Relaxed structures from a DFT study of these cases:
- bulk wurtzite Al0.86B0.14N; ordered alloy with zigzag chains of the rarer cation, stress-free
- bulk tetragonal MoSi2; stress-free
- a shorted capacitor of wurtzite Al0.86B0.14N (0001) between MoSi2(110) electrodes; 8 cation planes thick, ordered alloy with zigzag chains of the rarer cation, tetragonal MoSi2 strained to fit the film, abrupt single-domain model

They can include metastable forms, forms that only their symmetry keeps from distorting, and reference structures, such as a clean host or a free molecule. Many lattices were held, and may come from another functional. Learned potentials proposed many of the starting structures, and made any amorphous part.

A periodic stack of film and electrode (48 Al, 8 B, 15 Mo, 56 N and 30 Si atoms), relaxed in r2SCAN+rVV10 with its third lattice vector free:
157
Lattice="8.0151 0 0 -4.021 6.9563 0 2.71 -1.7831 31.0526" pbc="T T T"
Al 2.323 1.963 0.011
B 0.133 0.09 0.098
N 0.255 0.089 1.714
N -0.507 3.071 1.748
N 5.251 1 1.776
N 4.604 3.98 1.841
N 1.787 4.995 1.765
N 2.263 1.824 1.899
N -1.284 6.119 1.873
Al 7.007 1.342 2.314
Al 3.535 5.416 2.346
Al 0.557 6.328 2.324
B 1.688 0.345 2.374
Al 4.043 2.278 2.358
Al 1.22 3.321 2.382
Al -1.694 4.357 2.398
N 1.57 0.313 4.043
N 7.088 1.217 4.244
N 4.058 2.324 4.244
N 1.25 3.37 4.249
N 0.557 6.33 4.216
N -1.666 4.291 4.26
N 3.547 5.543 4.259
B 8.136 0.05 4.726
Al 5.277 1.002 4.774
Al 2.296 1.919 4.754
Al -0.478 2.972 4.805
Al 4.59 4.035 4.785
Al 1.79 5.069 4.79
Al -1.208 6.027 4.758
N 8.274 0.078 6.44
N 5.277 1.008 6.651
N 2.272 1.799 6.667
N -0.516 3.043 6.671
N 4.562 3.986 6.659
N 1.77 5.025 6.665
N -1.268 6.143 6.668
B 1.705 0.346 7.139
Al 7.04 1.316 7.184
Al 4.034 2.279 7.19
Al 1.238 3.309 7.199
Al -1.714 4.37 7.197
Al 3.532 5.435 7.18
Al 0.547 6.343 7.199
N 1.564 0.318 8.857
N 7.087 1.206 9.095
N 4.051 2.321 9.065
N 1.264 3.363 9.07
N -1.677 4.303 9.069
N 3.549 5.549 9.092
N 0.543 6.335 9.069
B 8.137 0.048 9.556
Al 5.263 1.004 9.616
Al 2.296 1.917 9.594
Al -0.475 2.986 9.607
Al 4.589 4.028 9.609
Al 1.784 5.066 9.61
Al -1.221 6.028 9.593
N 8.28 0.075 11.266
N 5.266 1.01 11.49
N 2.281 1.801 11.506
N -0.51 3.055 11.481
N 4.566 3.969 11.483
N 1.767 5.024 11.488
N -1.264 6.145 11.505
B 1.729 0.353 11.933
Al 7.024 1.338 11.965
Al -1.716 4.366 12.043
Al 3.525 5.404 11.972
Al 4.578 -0.615 12.068
Al 4.04 2.28 12.079
Al 1.237 3.315 12.054
N 1.547 0.321 13.665
N 4.575 -0.625 13.94
N 7.103 1.174 13.905
N 1.272 3.381 13.921
N -1.667 4.289 13.902
N 3.571 5.571 13.916
B 8.091 0.037 13.957
N 4.066 2.325 13.962
Al -1.221 6.012 14.446
Al 2.291 1.943 14.486
Al -0.464 2.978 14.496
Al 5.261 0.982 14.582
Al 4.633 4.037 14.566
Al 1.797 5.072 14.557
N 2.684 -0.758 16.321
N -0.545 3.032 16.331
N 2.211 1.791 16.379
N 4.63 3.986 16.424
N 1.81 4.999 16.427
N 5.252 0.953 16.453
B 1.719 0.376 16.65
N 8.312 0.096 16.988
Al 4.513 -0.702 17.109
Al 6.958 1.406 17.114
Al 4.018 2.272 17.111
Al 1.149 3.327 17.074
Al 6.385 4.408 17.094
Al 3.547 5.313 17.167
Si 6.502 2.597 19.438
Mo 7.914 0.23 19.477
Si 2.587 0.31 19.52
Si 5.123 0.304 19.505
Si 1.197 2.57 19.479
Mo -0.174 4.944 19.531
Si 2.574 4.859 19.536
Si 5.187 4.89 19.541
Mo 3.863 2.587 19.706
Si 6.503 0.231 21.644
Mo 3.87 0.246 21.74
Si 1.209 0.291 21.661
Si 2.477 2.53 21.718
Mo -0.157 2.571 21.66
Si 5.254 2.637 21.698
Si -1.49 4.88 21.67
Si 1.206 4.946 21.679
Mo 3.864 4.938 21.72
Mo 1.877 -0.891 23.889
Si 4.527 -0.892 23.933
Si 7.2 -0.885 23.876
Si 3.204 1.391 23.929
Mo 5.87 1.425 23.881
Si 0.512 1.455 23.912
Si -0.798 3.731 23.906
Mo 1.844 3.742 23.889
Si 4.522 3.759 23.882
Mo 3.847 4.928 26.045
Si 6.479 0.294 26.139
Si 9.202 0.273 26.117
Si 5.264 2.542 26.097
Si 2.523 2.602 26.124
Mo 7.876 2.569 26.14
Mo 3.865 0.264 26.176
Si 1.177 4.839 26.235
Si 6.517 4.944 26.178
Si 4.481 3.747 28.059
Si 7.181 -0.859 28.176
Mo 9.748 -0.81 28.302
Mo 2.026 3.712 28.342
Mo 5.89 1.338 28.412
Si 3.269 1.421 28.408
Si 8.611 1.557 28.408
Si 4.352 -1.281 28.697
Si 6.678 3.766 28.821
N 3.998 1.544 30.239
N 1.035 2.464 30.24
N 4.284 -1.402 30.535
N 6.734 0.585 30.509
N 3.183 4.477 30.451
N 9.818 -0.66 30.594
N 6.388 3.798 30.627
Al 7.961 -0.812 30.889
Al 2.231 1.128 30.898
Al 4.511 3.274 30.912
Al 7.343 2.224 31.015
Al 1.467 4.21 31.026
